Computed values

[transition-state theory on CCSD(T)//ωB97M-V] the gas-phase reaction Ag(OtBu) → Ag(OH) + Me2C=CH2 (remark: not checked against measurements; a large T1 diagnostic): decadic logarithm of k∞ in s⁻¹ at a temperature of 200 °C = -9.9, decadic logarithm of k∞ in s⁻¹ at a temperature of 300 °C = -5.8, decadic logarithm of k∞ in s⁻¹ at a temperature of 400 °C = -2.9